Relaxed structures from a DFT study of CH2C(CH)CH2 adsorbed on Hf/N-terminated HfN(100)

They can include metastable forms and reference structures, such as a clean host or a free molecule. Learned potentials proposed many of the starting structures, and made any amorphous part.

A slab (C4H5Hf40N40), relaxed in rev-vdW-DF2 with the first 40 atoms held:
89
Lattice="10.1277 0 0 0 10.1277 0 0 0 22.5" pbc="T T F"
N 0.01 0 6
Hf 5.074 0 6
N 3.048 1.013 6
Hf 8.112 1.013 6
Hf 1.023 2.026 6
N 6.087 2.026 6
Hf 4.061 3.038 6
N 9.125 3.038 6
N 2.035 4.051 6
Hf 7.099 4.051 6
Hf 0.01 5.064 6
N 5.074 5.064 6
Hf 3.048 6.077 6
N 8.112 6.077 6
N 1.023 7.089 6
Hf 6.087 7.089 6
N 4.061 8.102 6
Hf 9.125 8.102 6
Hf 2.035 9.115 6
N 7.099 9.115 6
Hf 0.01 0 8.265
N 5.074 0 8.265
Hf 3.048 1.013 8.265
N 8.112 1.013 8.265
N 1.023 2.026 8.265
Hf 6.087 2.026 8.265
N 4.061 3.038 8.265
Hf 9.125 3.038 8.265
Hf 2.035 4.051 8.265
N 7.099 4.051 8.265
N 0.01 5.064 8.265
Hf 5.074 5.064 8.265
N 3.048 6.077 8.265
Hf 8.112 6.077 8.265
Hf 1.023 7.089 8.265
N 6.087 7.089 8.265
Hf 4.061 8.102 8.265
N 9.125 8.102 8.265
N 2.035 9.115 8.265
Hf 7.099 9.115 8.265
Hf 8.133 0.997 10.498
Hf 0.979 2.007 10.523
Hf 4.045 3.047 10.529
Hf 7.11 4.045 10.519
Hf 0.001 5.044 10.515
Hf 3.065 6.075 10.531
Hf 6.102 7.111 10.534
Hf 9.117 8.137 10.518
Hf 2.013 9.126 10.523
Hf 5.099 10.112 10.526
N 3.046 1.015 10.585
N 6.081 2.024 10.565
N 9.117 3.037 10.582
N 2.014 4.039 10.557
N 5.093 5.069 10.551
N 8.117 6.082 10.575
N 1.02 7.086 10.574
N 4.056 8.108 10.573
N 7.107 9.121 10.613
N 0.013 10.125 10.618
N 8.057 1.081 12.613
Hf 3.026 1.013 12.727
Hf 6.066 2.047 12.704
Hf 2.049 4.059 12.704
Hf 5.055 5.056 12.701
Hf 8.107 6.068 12.711
Hf 1.042 7.075 12.703
N 9.154 8.018 12.737
Hf 4.079 8.093 12.72
N 5.084 0.002 12.84
N 1.018 2.039 12.764
N 7.093 4.057 12.828
N 0.004 5.053 12.839
N 2.041 9.101 12.805
N 4.048 3.033 12.865
Hf 9.111 2.999 12.908
N 3.052 6.083 12.869
N 6.104 7.11 12.85
Hf 7.161 9.196 12.997
Hf 10.111 10.103 13.065
C 8.386 9.751 14.807
C 8.822 2.157 15.133
C 9.209 0.733 15.232
H 8.843 8.817 15.201
C 0.48 0.431 15.391
H 7.753 2.304 15.361
H 1.163 1.221 15.727
H 9.424 2.789 15.808
H 0.734 9.556 15.755

A slab (C4H5Hf40N40), relaxed in rev-vdW-DF2 with the first 40 atoms held:
89
Lattice="10.1277 0 0 0 10.1277 0 0 0 22.5" pbc="T T F"
N 0.01 0 6
Hf 5.074 0 6
N 3.048 1.013 6
Hf 8.112 1.013 6
Hf 1.023 2.026 6
N 6.087 2.026 6
Hf 4.061 3.038 6
N 9.125 3.038 6
N 2.035 4.051 6
Hf 7.099 4.051 6
Hf 0.01 5.064 6
N 5.074 5.064 6
Hf 3.048 6.077 6
N 8.112 6.077 6
N 1.023 7.089 6
Hf 6.087 7.089 6
N 4.061 8.102 6
Hf 9.125 8.102 6
Hf 2.035 9.115 6
N 7.099 9.115 6
Hf 0.01 0 8.265
N 5.074 0 8.265
Hf 3.048 1.013 8.265
N 8.112 1.013 8.265
N 1.023 2.026 8.265
Hf 6.087 2.026 8.265
N 4.061 3.038 8.265
Hf 9.125 3.038 8.265
Hf 2.035 4.051 8.265
N 7.099 4.051 8.265
N 0.01 5.064 8.265
Hf 5.074 5.064 8.265
N 3.048 6.077 8.265
Hf 8.112 6.077 8.265
Hf 1.023 7.089 8.265
N 6.087 7.089 8.265
Hf 4.061 8.102 8.265
N 9.125 8.102 8.265
N 2.035 9.115 8.265
Hf 7.099 9.115 8.265
Hf 8.129 1.002 10.53
Hf 1.026 1.996 10.528
Hf 4.056 3.034 10.528
Hf 7.094 4.042 10.537
Hf 0.016 5.081 10.529
Hf 3.033 6.106 10.529
Hf 6.072 7.09 10.518
Hf 9.154 8.109 10.514
Hf 2.034 9.116 10.489
Hf 5.05 10.126 10.52
N 3.048 1.021 10.575
N 6.085 2.01 10.558
N 9.132 3.037 10.574
N 2.034 4.05 10.58
N 5.059 5.072 10.557
N 8.111 6.082 10.567
N 1.023 7.098 10.614
N 4.065 8.103 10.574
N 7.098 9.112 10.574
N 0.016 10.119 10.615
N 2.129 9.147 12.562
Hf 6.083 2.038 12.709
Hf 9.112 3.022 12.721
Hf 2.029 4.069 12.719
Hf 5.082 5.054 12.705
Hf 8.1 6.057 12.708
N 9.053 8.078 12.747
Hf 7.09 9.116 12.709
N 5.081 0.002 12.832
N 1.007 2.022 12.811
N 3.026 6.075 12.812
N 6.078 7.09 12.841
Hf 3.048 1.014 12.874
N 8.128 0.994 12.857
N 4.05 3.04 12.856
N 7.1 4.046 12.875
N 0.012 5.081 12.856
Hf 4.053 8.102 12.875
Hf 0.043 10.058 12.949
Hf 1 7.166 12.952
C 0.904 8.736 14.706
C 2.27 9.194 15.124
C 2.573 0.467 15.209
C 3.356 8.258 15.209
H 1.721 1.117 15.447
H 3.066 7.227 15.45
H 0.237 8.524 15.565
H 3.493 0.733 15.754
H 4.25 8.601 15.752

A slab (C4H5Hf40N40), relaxed in rev-vdW-DF2 with the first 40 atoms held:
89
Lattice="10.1277 0 0 0 10.1277 0 0 0 22.5" pbc="T T F"
N 0.01 0 6
Hf 5.074 0 6
N 3.048 1.013 6
Hf 8.112 1.013 6
Hf 1.023 2.026 6
N 6.087 2.026 6
Hf 4.061 3.038 6
N 9.125 3.038 6
N 2.035 4.051 6
Hf 7.099 4.051 6
Hf 0.01 5.064 6
N 5.074 5.064 6
Hf 3.048 6.077 6
N 8.112 6.077 6
N 1.023 7.089 6
Hf 6.087 7.089 6
N 4.061 8.102 6
Hf 9.125 8.102 6
Hf 2.035 9.115 6
N 7.099 9.115 6
Hf 0.01 0 8.265
N 5.074 0 8.265
Hf 3.048 1.013 8.265
N 8.112 1.013 8.265
N 1.023 2.026 8.265
Hf 6.087 2.026 8.265
N 4.061 3.038 8.265
Hf 9.125 3.038 8.265
Hf 2.035 4.051 8.265
N 7.099 4.051 8.265
N 0.01 5.064 8.265
Hf 5.074 5.064 8.265
N 3.048 6.077 8.265
Hf 8.112 6.077 8.265
Hf 1.023 7.089 8.265
N 6.087 7.089 8.265
Hf 4.061 8.102 8.265
N 9.125 8.102 8.265
N 2.035 9.115 8.265
Hf 7.099 9.115 8.265
Hf 5.066 0.035 10.518
Hf 8.09 1.024 10.523
Hf 1.048 2.01 10.527
Hf 4.082 3.022 10.499
Hf 7.056 4.033 10.523
Hf 10.122 5.073 10.529
Hf 3.059 6.071 10.519
Hf 6.078 7.07 10.515
Hf 9.142 8.101 10.531
Hf 2.051 9.137 10.534
N 0.005 0.006 10.573
N 3.056 1.019 10.614
N 6.09 2.023 10.618
N 9.123 3.041 10.585
N 2.03 4.05 10.565
N 5.066 5.063 10.582
N 8.091 6.065 10.557
N 1.042 7.094 10.551
N 4.066 8.107 10.575
N 7.096 9.112 10.574
N 4.006 3.108 12.614
Hf 9.103 3.039 12.727
Hf 2.015 4.073 12.704
Hf 8.126 6.085 12.703
Hf 1.004 7.081 12.701
Hf 4.056 8.094 12.711
Hf 7.119 9.101 12.703
N 5.104 10.044 12.737
Hf 0.029 10.119 12.72
N 8.118 0.999 12.804
N 1.033 2.028 12.84
N 7.096 4.065 12.764
N 3.042 6.084 12.827
N 6.08 7.079 12.839
Hf 5.06 5.026 12.907
N 10.126 5.059 12.865
N 9.13 8.109 12.869
N 2.054 9.136 12.85
Hf 3.111 1.095 12.998
Hf 6.062 2.002 13.063
C 4.339 1.649 14.808
C 4.772 4.185 15.131
H 4.796 0.716 15.205
C 5.163 2.761 15.231
C 6.561 2.46 15.393
H 3.702 4.325 15.356
H 7.244 3.25 15.728
H 6.814 1.457 15.758
H 5.369 4.819 15.808

A slab (C4H5Hf40N40), relaxed in rev-vdW-DF2 with the first 40 atoms held:
89
Lattice="10.1277 0 0 0 10.1277 0 0 0 22.5" pbc="T T F"
N 0.01 0 6
Hf 5.074 0 6
N 3.048 1.013 6
Hf 8.112 1.013 6
Hf 1.023 2.026 6
N 6.087 2.026 6
Hf 4.061 3.038 6
N 9.125 3.038 6
N 2.035 4.051 6
Hf 7.099 4.051 6
Hf 0.01 5.064 6
N 5.074 5.064 6
Hf 3.048 6.077 6
N 8.112 6.077 6
N 1.023 7.089 6
Hf 6.087 7.089 6
N 4.061 8.102 6
Hf 9.125 8.102 6
Hf 2.035 9.115 6
N 7.099 9.115 6
Hf 0.01 0 8.265
N 5.074 0 8.265
Hf 3.048 1.013 8.265
N 8.112 1.013 8.265
N 1.023 2.026 8.265
Hf 6.087 2.026 8.265
N 4.061 3.038 8.265
Hf 9.125 3.038 8.265
Hf 2.035 4.051 8.265
N 7.099 4.051 8.265
N 0.01 5.064 8.265
Hf 5.074 5.064 8.265
N 3.048 6.077 8.265
Hf 8.112 6.077 8.265
Hf 1.023 7.089 8.265
N 6.087 7.089 8.265
Hf 4.061 8.102 8.265
N 9.125 8.102 8.265
N 2.035 9.115 8.265
Hf 7.099 9.115 8.265
Hf 5.088 -0.001 10.518
Hf 8.128 0.984 10.529
Hf 1.016 2.008 10.529
Hf 4.066 3.047 10.537
Hf 7.104 4.056 10.529
Hf 0.006 5.093 10.528
Hf 3.031 6.087 10.53
Hf 6.11 7.091 10.521
Hf 9.126 8.101 10.49
Hf 2.006 9.109 10.514
N 3.049 1.008 10.567
N 6.101 2.017 10.557
N 9.126 3.039 10.58
N 2.028 4.052 10.574
N 5.075 5.079 10.558
N 8.112 6.069 10.576
N 1.017 7.098 10.617
N 4.062 8.105 10.573
N 7.095 9.114 10.573
N 0.009 10.119 10.612
N 9.03 8.072 12.563
Hf 3.06 1.032 12.708
Hf 6.078 2.035 12.704
Hf 9.131 3.021 12.72
Hf 2.048 4.068 12.722
Hf 5.077 5.051 12.709
Hf 4.07 8.1 12.709
N 2.107 9.139 12.748
N 8.134 1.014 12.812
N 0.025 5.066 12.811
N 6.079 7.087 12.832
N 5.082 10.127 12.84
N 1.02 2.008 12.856
N 4.06 3.043 12.875
N 7.11 4.049 12.856
N 3.032 6.096 12.858
Hf 8.112 6.074 12.876
Hf 0.988 7.157 12.94
Hf 7.107 9.115 12.873
Hf 0.034 10.05 12.961
C 0.121 8.501 14.707
C 8.891 8.021 15.125
C 8.603 6.617 15.212
C 7.794 8.944 15.206
H 9.464 5.975 15.44
H 8.071 9.975 15.461
H 0.81 8.644 15.562
H 6.899 8.587 15.74
H 7.692 6.342 15.767
